Computed values

monoclinic GaMnPtBa in Cm by SevenNet-l3i5 (machine-learned potential) => average volume per atom 25.5 A^3/atom
rhombohedral Te<sub>4</sub>O<sub>9</sub> in R-3, Bi<sub>Te</sub> defect (6-fold site), substitution level 1/8 by CAM-B3LYP => calculated largest energy gap near the Fermi level 3.165 eV, calculated electronic gap between occupied and empty levels 0.000 eV